DFT results

4H-SiC (space group P63mc), P on C's site next to interstitial C, on the hexagonal site of C, net spin 0 μB at charge +3 and 1 μB at charge +2, in a metastable form at charge +2 by DD-r2SCAN (remark: it has rearranged away from the named sites; the pair isn't bound at some charges; such values missed their lab check) -> relaxation energy (charge +3, from the geometry of charge +2) 0.87 eV, Huang Rhys factor (charge +3, from the geometry of charge +2) 15, effective phonon energy (charge +3, along the +3/+2 configuration coordinate) 55 meV, relaxation energy (charge +2, from the geometry of charge +3) 0.65 eV, Huang Rhys factor (charge +2, from the geometry of charge +3) 12, effective phonon energy (charge +2, along the +3/+2 configuration coordinate) 52 meV
MoN (space group Pnma), point defect Zn(N) by RPBE on r2SCAN geometries (remark: not checked against measurements; the perfect host can distort, which makes this less sure) -> solution energy (against bulk Zn and N2) 4.68 eV
gas-phase dissociative ionization e⁻ + AsMe2(OiPr) → AsMe2 + OiPr⁺ (rearranged) + 2 e⁻ by ωB97M-V//ωB97X-D3(BJ) (remark: not checked against measurements) -> thermochemical threshold energy at 0 K 8.67 eV
(1-102)-oriented α-Al2O3 with a hydroxylated surface (4.1 terminal and 4.1 bridging OH sites/nm²), band of the antisymmetric Si-C stretch of CH3 bonded to Si (mixed with the rock of CH3 bonded to Si; one mode per cell) at the reacting site after the step O-H* + SiMe3(NMe2) → O-SiMe3* + HNMe2, cell area 1.2 nm² by rev-vdW-DF2 (remark: not checked against measurements; the product may have lower forms) -> infrared intensity (per cell, field normal to the surface) 0.4 km/mol
Nb4N3 (space group I4/mmm), Sn dissolved, chemical potentials bounded by the elemental phases or spontaneous vacancy formation, competing compounds not considered by optB86b-vdW on r2SCAN geometries (remark: not checked against measurements) -> equilibrium activation energy of diffusion as an interstitial, from its most stable site (Nb-rich) 5.86 eV, equilibrium activation energy of diffusion as an interstitial, from its most stable site (N-rich) 7.87 eV
diamond cubic Si, Bi(Si)-V(Si) complex, charge -1, spin 1, about C3v symmetry, nucleus: Si with 4 Si at 2.36 to 2.37 Å, 2.36 Å from the atom with the most spin, mean of 6 alike by r2SCAN on HSE06 geometries -> net spin on the atom (in its Voronoi cell) 0.035 electrons
aqueous cleavage of the Si-N bond of Si(OSi(OH)3)(OH)2-NHSiH3 (a cluster model of nitride with silica on it) by F⁻ with NH4⁺, associative mechanism, 3 additional explicit waters, preformed etchant complex at 1 mol/L by LC-ωPBE-D3(BJ)/SMD//B3LYP-D4 (remark: this method missed its lab check; in ωB97M-V/SMD it lies below a neighboring minimum, so is no barrier from that side) -> Gibbs energy of the third transition state relative to the separated reactants (H transfer, 25 °C) 26.3 kJ/mol, Gibbs energy of the fourth transition state relative to the separated reactants (Si-N breaks, 25 °C) 34.7 kJ/mol
amorphous In-Zn oxide (In:Zn = 1:1), Zn atom (bonded to 4 O; 2.84 Å from the defect) at an O vacancy holding one H (charge -1; as H on metal; the missing O was bonded to 1 In and 2 Zn; nearest metals Zn at 1.7 Å, Zn at 1.9 Å, In at 2.1 Å, Zn at 3.3 Å and Zn at 3.5 Å) by DFT (r2SCAN) (remark: such values missed their lab check; a learned potential made the glass; it may ionize in a larger cell; metals trap two of the electrons, and in HSE06 such forms are almost never as stable as charge +1) -> quadrupole coupling C_Q of ⁶⁷Zn 16.4 MHz, field-gradient asymmetry η 0.34
α-cristobalite SiO2(101) with 4.9 single silanols per nm², N atom (in C4H13N2OV; bonded to 2 C and V; one of 2 alike) of the adsorbed product of the step O-V(NMe2)3* + H2O → O-V(NMe2)2(OH)* + HNMe2 (earlier: V(NMe2)4 binds at O-H and loses NMe2 as HNMe2), coverage 0.61 per nm² by HSE06 ΔSCF on r2SCAN+rVV10 geometries (remark: not checked against measurements; the product may have lower forms) -> core-level N 1s binding-energy shift (relative to N bonded to 3 H in gaseous NH3) -1.40 eV
aqueous cleavage of the Sc-N bond of ScF2(H2O)-NHSc(OH)2(H2O) (a cluster model of ScN) by H2O2 (keeping its O-O bond), 3 additional explicit H₂O, etchant at 1 mol L⁻¹, path starting with binding of the new group at the metal center by r2SCAN-D4/SMD//B3LYP-D4 (remark: this method missed its lab check; the metal has fewer neighbors than in many solids, so may react far more easily than its film; the metal may hold too few waters; ωB97M-V's barriers on metals are below measured ones; forms with a further bridge, which can be much lower, were left out) -> Gibbs energy barrier at 25 °C (largest rise from the reactants or any minimum reached first) 33.7 kJ/mol, log10 of the Eyring rate per bond in s⁻¹ (25 °C, 1 mol/L of etchant) 6.9
a single Ir adatom at a close-packed step of V(110) by transition-state theory on r2SCAN+rVV10 with PBEsol's prefactor (remark: this method missed its lab check on barriers) -> rate per path of descending the step by a hop (25 °C) 6.7e-22 s⁻¹, rate per path of descending the step by a hop (100 °C) 3.3e-15 s⁻¹, rate per path of descending the step by a hop (250 °C) 1.4e-07 s⁻¹, rate per path of descending the step by a hop (400 °C) 0.0024 s⁻¹
FeRu2(CO)12(s), molecular crystal, space group Aea2, 4 formula units per primitive cell by PBE0-D4//rev-vdW-DF2 (remark: the same calculation in rev-vdW-DF2 missed its lab check on differences between like compounds) -> sublimation enthalpy at 298 K 97.3 kJ/mol